1. MgZn3Te4 (magnesium zinc telluride) (space group P-43m): DFT-PBE (remark: doubtful) orientationally averaged electronic relative permittivity εr,∞ 8.059, mean long-wavelength refractive index 2.839
2. HfTi3O8 (hafnium titanium oxide) (space group I-42m): DFT-PBE orientationally averaged electronic relative permittivity εr,∞ 6.961, mean long-wavelength refractive index 2.638, Δn (ne − no) -0.365
3. GeSiO4 (space group P21): DFT-PBEsol orientationally averaged electronic relative permittivity εr,∞ 2.582, mean long-wavelength refractive index 1.607
4. NaLiN2O6 (space group R-3): DFT-PBEsol orientationally averaged electronic relative permittivity εr,∞ 2.491, mean long-wavelength refractive index 1.578, Δn (ne − no) -0.260